Simulation summary

Compound, System, Method, Remark, Result
a-SiO2 with a surface OH coverage of 4.1 per nm², "reaction C6H15OSi* + H* → C6H16OSi at a full inhibitor layer of (tert-butyl)(dimethylamino)dimethylsilane (bound by SiMe2(tBu)(NMe2) + H* → SiC6H15* + C2H7N; 2.1 per nm²), in-plane cell area 1.45 nm²", transition-state theory on ωB97M-V//r2SCAN+rVV10, r2SCAN+rVV10 missed its lab check on layers' densities and losses; one patch of a glass that a learned potential made; the products lie above the transition state; the slab has a lower form, "Arrhenius activation energy in the forward direction at 250 °C 1.32 eV; 250 °C rate constant in the forward direction, as log10(k/s⁻¹) 0.1"
hydrogen-terminated Si(110) surface, "reaction GeCl4(g) + H* → GeCl3* + HCl(g) (exchange with a surface group; the two bonds swap partners) at a surface Si atom, A_cell = 1.25 nm²", rev-vdW-DF2//r2SCAN+rVV10, not checked against measurements, energy change on reactant adsorption (adsorbed minus separated) -0.34 eV; overall reaction energy ΔE (isolated reactants → isolated products) -0.07 eV; ΔE_rxn from separated reactants to products still adsorbed on the surface -0.33 eV; energy change on desorption of the product molecule (adsorbed → gas) 0.26 eV
hydroxylated m-HfO2(-111) slab with 2.3 singly coordinated and 2.3 bridge-bonded OH groups per nm² of surface, "C atom (in C9H24HfN3; bonded to 3 H and C; one of 3 alike) of the adsorbed product of the step O-H* + Hf(NEtMe)4 → O-Hf(NEtMe)3* + HNEtMe, 0.76 nm⁻² coverage", r2SCAN ΔSCF on r2SCAN+rVV10 geometries, "its lab check passed, but had no case like this; the product may have lower forms", "EB(C 1s) (adsorbate-free surface E_vac = 0, calibrated to one experimental line) 289.96 eV"
gaseous AlF2(NH2), name: amidodifluoroaluminium, B2GP-PLYP-D3(BJ)//ωB97X-D3(BJ), not checked against measurements, adiabatic IE 10.15 eV; EA (adiabatic) 0.25 eV; vertical detachment energy (VDE) of the anion 1.26 eV